DFT results

## C18H14N4O2 [P-1]
r2SCAN+rVV10 results
m*_h (28° off [10−1]): 6.3 m_e
m*_h (6° off [111]): 15 m_e
m*_h (17° off [01−1]): 19 m_e

## LuSc(BO3)2 [R-3, No. 148]
r2SCAN results
hole effective mass in the ab plane: 1.5 m_e
m_h* along c: 2.9 m_e

## C8H10BLiO10 [P-1, No. 2]
r2SCAN+rVV10 results
hole effective mass at 14° from the normal to the ac plane: 16 m_e
m*_h (14° off [101]): 34 m_e

## SrRuF6 [P-1, No. 2]
r2SCAN results
hole effective mass at 23° from the c* axis: 24 m_e
hole effective mass at 10° from the normal to the ac plane: 25 m_e